{"compound": "BaSb", "space_group": "Immm", "method": "r2SCAN+rVV10", "theoretical density [g/cm3]": 4.75, "formation energy with respect to competing phases [meV/atom]": 82, "crystal binding energy relative to isolated atoms [eV per atom]": 3.65}
{"compound": "CsYS2", "space_group": "R-3m", "method": "r2SCAN+rVV10", "theoretical density [g/cm3]": 4.14, "formation energy with respect to competing phases [meV/atom]": -109, "crystal binding energy relative to isolated atoms [eV per atom]": 5.00}
{"compound": "Na2Ga2O3", "space_group": "C2/m", "method": "r2SCAN meta-GGA", "total magnetic moment per atom [μB per atom]": 0.00}
{"compound": "Th4Sb3", "space_group": "I-43d", "method": "r2SCAN+rVV10", "V/N [Å^3/atom]": 30.5}